Calculated properties

BiSbTe3 in R3m, 2D sheet, 3L; PBEsol+D3(BJ) (remark: doubtful); conduction band minimum below the vacuum level 4.35 eV
Ge2SSe in P2_1/m, 2D sheet, 2L; LDA; conduction band minimum below the vacuum level 3.81 eV
Sn2GeSeTe2(11-20) surface in P3m1, 4.3 Å thin film; revPBE; conduction band minimum below the vacuum level 3.66 eV
6H-zinc monosulfide(10-10) surface, 7.7 Å thin film; PBEsol; conduction band minimum below the vacuum level 4.14 eV [measured: ZnS (phase not stated): electron affinity = 3.9 eV (300 K)]
ZrSnS4 in P2/m, sheet, 2 layers; PBE+D3(BJ); conduction band minimum below the vacuum level 6.33 eV
ferroelectric orthorhombic zirconium(IV) oxide(100) surface, 13.3 Å thin film; PBEsol; conduction band minimum below the vacuum level 3.65 eV [measured: ZrO2 (phase not stated): electron affinity = 2.4 eV]
chalcopyrite lithium selenoindate(110) surface, 4.2 Å thin film; PBEsol; conduction band minimum below the vacuum level 3.70 eV
caesium chloride (CsCl) in Pm-3m, (110) surface plane, 16.8 Å thin film; HSE06@PBE; conduction band minimum below the vacuum level 0.71 eV
orthorhombic dibismuth triselenide(100) surface, 5.8 Å thin film; optB86b-vdW; conduction band minimum below the vacuum level 4.67 eV
Sn4S2TeSe, sheet; HSE06 (remark: doubtful); conduction band minimum below the vacuum level 3.32 eV
Hg2SSe(11-20) surface in P3m1, 8.5 Å thin film; LDA; conduction band minimum below the vacuum level 4.93 eV
Sb2SeTe2 in R-3m, sheet, 1 layer; LDA (remark: doubtful); conduction band minimum below the vacuum level 4.25 eV